{"compound": "monoclinic Zn3SeTe2", "space_group": "Cc, No. 9", "method": "r2SCAN+D4", "electron band mass [mₑ]": 0.12}
{"compound": "orthorhombic Ca4BiAsO", "space_group": "Cmcm, No. 63", "method": "SCAN", "electron band mass [mₑ]": 0.26}
{"compound": "trigonal SrIn2Ge2O8", "space_group": "P-3, No. 147", "method": "DFT-r2SCAN", "electron band mass [mₑ]": 0.39}
{"compound": "trigonal HfZr2S6", "space_group": "P-31m, No. 162", "method": "rev-vdW-DF2", "remark": "doubtful", "electron band mass [mₑ]": 0.59}
{"compound": "tetragonal Li2TlICl2", "space_group": "I-42m, No. 121", "method": "WC", "electron band mass [mₑ]": 0.45}
{"compound": "monoclinic CdMg2S2Se", "space_group": "Cm, No. 8", "method": "DFT-r2SCAN", "electron band mass [mₑ]": 0.21}
{"compound": "monoclinic Cd8O2SeS5", "space_group": "Pm, No. 6", "method": "DFT-PBEsol", "electron band mass [mₑ]": 0.08}
{"compound": "orthorhombic ordered PbSe0.375S0.375Te0.25", "space_group": "F222, No. 22", "method": "mBJ", "remark": "doubtful", "electron band mass [mₑ]": 0.21}
{"compound": "rhombohedral LaH2Cl", "space_group": "R-3m, No. 166", "system": "two-dimensional crystal, 2 layers thick", "method": "r2SCAN+D3(BJ)", "electron band mass [mₑ]": 1.73}
{"compound": "trigonal Ac2SiBr2", "space_group": "P-3m1, No. 164", "method": "r2SCAN+D3(BJ)", "electron band mass [mₑ]": 0.36}
{"compound": "monoclinic ordered Pb2Sn0.5Ge0.5Br6", "space_group": "C2/m, No. 12", "method": "DFT (LDA)", "electron band mass [mₑ]": 0.47}
{"compound": "monoclinic AlGaSSe2", "space_group": "Cc, No. 9", "method": "TASK", "remark": "doubtful", "electron band mass [mₑ]": 0.37}
{"compound": "monoclinic MgGaAlSe2Te2", "space_group": "C2, No. 5", "method": "DFT-r2SCAN", "electron band mass [mₑ]": 0.32}
{"compound": "trigonal SrCu2Se2", "space_group": "P-3m1, No. 164", "method": "TASK", "electron band mass [mₑ]": 0.18}
{"compound": "tetragonal Rb2NaZrOF5", "space_group": "I4mm, No. 107", "method": "GAM", "remark": "doubtful", "electron band mass [mₑ]": 6.69}
{"compound": "MgAg2SiTeS3", "space_group": "Cm", "method": "r2SCAN+D4", "electron band mass [mₑ]": 0.23}